Computed values

Within r2SCAN, Ti3Sn (space group Pm-3m) is found to have a lattice constant a of 4.155 Å.